SiO2 in P42/mnm, rutile-type structure, in tension along [001], other stresses relaxed by DFT-PBEsol (remark: not checked against measurements; in r2SCAN an instability sets in before the peak) -> engineering tensile strain at peak stress 25 %
bare tetragonal SrTiO3(001), TiO2-ended, ordered monolayer of the carboxylic acid C11H5F17O2 (R-COOH → RCOO* + H*, R = 1H,1H,2H,2H-perfluorodecyl, H* on a surface anion), 2.2 molecules/nm², 2 per cell by rev-vdW-DF2 (remark: this kind of calculation missed its lab check; such tilts were far too large) -> tail tilt ⟨θ⟩ from the surface normal 58.5 deg
pristine Al(111), ordered monolayer of the carboxylic acid C5H10O2 (R-COOH → RCOO* + ½ H2, R = butyl), 4.15 molecules/nm², 2 per cell by BEEF-vdW on rev-vdW-DF2 geometries (remark: not checked against measurements) -> work function of the unfunctionalized surface 4.27 eV
N vacancy decorated with 2 H atoms in the interfacial region of SiO2 on GaN(1-100), depth in GaN = 0.5 Å, relative to interface 1 by DFT-HSE06 (remark: one site in one model; shallow levels aren't counted; the passivant doesn't stay bonded at the defect; the defect moves or rebonds away from this site; includes a wider rearrangement of the stack; its depth differs with its charge) -> charge state with minimum formation energy at the GaN VBM 5 e